Calculated properties

| Crystal | Symmetry | Case | Functional | Mean transverse strain ε_trans [%] |
|---|---|---|---|---|
| scheelite strontium tungstate | - | ε_[001] = +3.6%, uniaxial | PBEsol | -0.807 |
| trigonal Al₄TeSeS₂ | P3m1 | ε_[112̄0] = +2%, uniaxial | PBE+D3(BJ) | -0.493 |
| trigonal Cd₃SeTe₂ | P3m1 | ε_[11̄00] = +1%, uniaxial | PBE | -0.327 |
| rhombohedral PZT 50/50 | R3m | ε_[0001] = -2%, uniaxial | PBEsol | 0.479 |
| In3GaSe4 | P3m1 | +0.75% uniaxial strain along [1-100] | PBE+D3(BJ) | -0.183 |
| hexagonal ordered W₀.₂₅Mo₀.₇₅S₂ | P6̄m2 | ε_[112̄0] = +1.5%, uniaxial | PBE+D3(BJ) | -0.273 |
| rhombohedral gallium aluminum oxide GaAlO₃ | R3c | ε_[0001] = +0.8%, uniaxial | PBEsol | -0.163 |
| trigonal Zr₂SSeTe₂ | P3m1 | ε_[11̄00] = +1%, uniaxial | PBE+D3(BJ) | -0.333 |
| rutile tin dioxide | - | ε_[001] = -1.5%, uniaxial | PBEsol | 0.563 |
| Fe5B2Si | I4/mcm | -0.75% uniaxial strain along [001] | PBE | 0.222 |
| CuAu-I ordered In₀.₅Ga₀.₅As | P4̄m2 | ε_[110] = +1.5%, uniaxial | PBE | -0.488 |
| trigonal yttrium molybdenum selenide YMoSe₃ | P3m1 | ε_[112̄0] = +0.75%, uniaxial | PBE+D3(BJ) | -0.241 |